We ran r2SCAN+rVV10+SOC on tetragonal CaPdGa2Ge (I4mm) and found that its volume is 18.8 A^3/atom.

When monoclinic ordered CdS0.75Se0.25 (Pc) is calculated with Stillinger-Weber (force field), the volume is 25.5 A^3/atom.

When monoclinic ZrTi2PdNi3P4 (Pm) (+3% biaxial strain in the (001) plane) is calculated with PBEsol, the volume is 14.4 A^3/atom.

We ran PBEsol on K4AuI2Cl (Cmmm) and found that its volume is 38.8 A^3/atom.